DFT results

At the HISS level, Sn4PtS9Se (space group P3m1) shows a calculated largest energy gap near the Fermi level of 1.785 eV and a calculated electronic gap between occupied and empty levels of 1.785 eV.
At the PBEsol level, the (11-20) surface of LaAuAsH (space group P3m1) (13.0 Å film) shows a z_max − z_min of the slab's atomic positions of 12.81 Å and a minimum interatomic distance of 1.718 Å.